Calculated properties

- the reaction MoOI2* → MoOI* + I* on Si-terminated Mo3Si(110): optB88-vdW//rev-vdW-DF2 (remark: the same calculation in rev-vdW-DF2 missed its lab check) activation barrier relative to the adsorbed reactant 0.26 eV
- reaction Ru(cyclo[C(CH2)CHCHCHCH])(MeCp)* → Ru(MeCp)* + cyclo[C(CH2)CHCHCHCH]* on Ru(0001): rev-vdW-DF2 (remark: this method missed its lab check) activation barrier relative to the adsorbed reactant 0.05 eV
- scission of surface-bound Co(CO)(NO) into surface-bound Co(CO) and NO on the Co/Si termination of CoSi<sub>2</sub>(110): RPBE//rev-vdW-DF2 activation barrier relative to the adsorbed reactant 0.08 eV
- reaction Co(CO)2* → Co(CO)* + CO* on Co/Si-terminated CoSi(100) precovered with 8.5 SiCl per nm², 1.17 nm² surface supercell: RPBE//rev-vdW-DF2 (remark: the layer rearranges into a higher form than its reference, and a lower one may exist; the search may have missed a lower arrangement of the layer; only an estimate, as no saddle converged) activation barrier relative to the adsorbed reactant 0.07 eV, reverse activation barrier from the separately adsorbed products 1.13 eV
- Al(C<sub>2</sub>H<sub>5</sub>)I_ads → Al(C<sub>2</sub>H<sub>5</sub>)_ads + I_ads on aluminum-terminated Al<sub>3</sub>Ti(110): RPBE//rev-vdW-DF2 (remark: the top lies below the separated reactants or products) activation barrier relative to the adsorbed reactant 0.04 eV
- the reaction AlHF* → AlH* + F* on Al/Ni-terminated NiAl(110): RPBE//rev-vdW-DF2 (remark: the top lies below the separated reactants or products) activation barrier relative to the adsorbed reactant 0.83 eV
- CH<sub>3</sub>NHCH(ads) → CH<sub>3</sub>NHC(ads) + H(ads) on the Mo(110) surface: r2SCAN+rVV10//rev-vdW-DF2 (remark: the same calculation in rev-vdW-DF2 missed its lab check) activation barrier relative to the adsorbed reactant 0.35 eV
- scission of surface-bound Al(CH<sub>3</sub>)I<sub>2</sub> into surface-bound AlI<sub>2</sub> and CH<sub>3</sub> on the Al/Sc termination of Al<sub>3</sub>Sc(111): optB88-vdW//rev-vdW-DF2 (remark: the same calculation in rev-vdW-DF2 missed its lab check) activation barrier relative to the adsorbed reactant 1.00 eV, E<sub>TS</sub> relative to the gas-phase reactant -1.23 eV